Q: What does HSE12s give for B substituting for S in rock-salt ScS [Fm-3m] (3.7% B)?
A: The density of states within about 0.4 eV of the Fermi energy is 0.392 states/eV per atom.

Q: What does SevenNet-l3i5 (machine-learned potential) give for ScBi3O6 [P21/c]?
A: The G_VRH is 47.39 GPa, the E_VRH is 125.2 GPa, the VRH Poisson's ratio is 0.321, the longitudinal sound velocity v_l (polycrystalline) is 4.583 km s⁻¹, the polycrystalline transverse sound velocity is 2.354 km s⁻¹ and the θ_D from the mean sound velocity is 318.9 K.

Task: estimate the DFT (r2SCAN) result for neutral antisite strontium on the barium sublattice (Sr_Ba) in Ba2SrAu6 [P-31m] (27-atom cell).
Answer: avg. 1NN radial relaxation around the defect (+ outward, − inward) -0.059 Å and maximum displacement of a host atom from its unrelaxed position 0.093 Å

Q: What does DFT (r2SCAN) give for indium incorporated on the vanadium sublattice (In_V) in lanthanum orthovanadate (LaVO4) [P21/c] (1 in 4)?
A: The net spin magnetic moment per cell is 2 Bohr magnetons and the largest local magnetic moment (spin contribution) is 0.886 Bohr magnetons.